Cu2HgO (space group I41/amd, #141) by r2SCAN => Hg quadrupolar coupling constant CQ (absolute value) 74.3 MHz, frequency of the uppermost Hg NQR line 37.2 MHz
KHg2InSe4 (space group I222, #23) by r²SCAN+rVV10 => Hg quadrupolar coupling constant CQ (absolute value) 577 MHz, frequency of the uppermost Hg NQR line 289 MHz